DFT results

We ran HSE06 hybrid DFT on the point defect Ta_Ge in zinc metagermanate ilmenite (1 in 8) and found that its calculated widest gap near the Fermi level is 4.209 eV and its calculated gap between filled and empty levels is 0.000 eV.
When the point defect As_N in H3GaNF3 (C2) (1 in 6) is calculated with CAM-B3LYP, the calculated widest gap near the Fermi level is 8.805 eV and the calculated gap between filled and empty levels is 8.805 eV.
When the (11-20) surface of MgHgS2 (R-3m) (5.9 Å film) is calculated with HSE06 hybrid DFT, the ionization energy is 6.15 eV.
We ran DFT (PBEsol) on the (010) surface of Na2US3 (C2/m) (11.9 Å film) (remark: doubtful: the gap is so narrow that the bands may be crossed or inverted) and found that its calculated band gap is 0.03 eV.